Computed values

Task: estimate the DFT-r2SCAN result for Ga6AlSn in P4/mmm.
Answer: DOS at E_F with SOC 0.37 per eV per atom

Task: estimate the DFT-r2SCAN result for La2ThRe2N6 in I4/mmm.
Answer: DOS at E_F with SOC 0.25 per eV per atom

Q: What does r2SCAN+rVV10 give for Y3Bi2Te in P-3m1?
A: The DOS at E_F with SOC is 0.31 per eV per atom.

Q: What does DFT-r2SCAN give for AuGa4Y in Cmcm?
A: The DOS at E_F with SOC is 0.32 per eV per atom.

Q: What does DFT-r2SCAN give for CHf2Mg in R-3m?
A: The DOS at E_F with SOC is 0.51 per eV per atom and the atomization energy per atom with SOC is 5.90 eV atom⁻¹.

Task: estimate the DFT-r2SCAN result for Ga2Nb3Ta in Cmmm.
Answer: DOS at E_F with SOC 0.53 per eV per atom

Task: estimate the DFT-r2SCAN result for AuCu6Ga in P-6m2.
Answer: DOS at E_F with SOC 0.25 per eV per atom

Task: estimate the DFT-r2SCAN result for Ce6O19Pa4 in Cm.
Answer: DOS at E_F with SOC 0.70 per eV per atom